First-principles data

Formula & Theory & Adatom–Au bond length (shortest) at the lowest-barrier diffusion transition state [Å] & Perpendicular height at the transition state for the most favourable hop, referenced to the clean surface's highest atom [Å] & Bader charge at the transition state for the most favourable hop [e] & Adatom spin moment magnitude (Hirshfeld) at the lowest-barrier hopping saddle point [μB] \\
\hline
O monomer on Au(111) & r2SCAN+rVV10 & 2.06 & 1.27 & -0.80 & 0.00 \\